[r2SCAN+rVV10] C₉H₁₀ClNO in P1̄, No. 2: energy above hull = 232 meV/atom, cohesive energy = 4.79 eV/atom, density = 1.48 g/cm³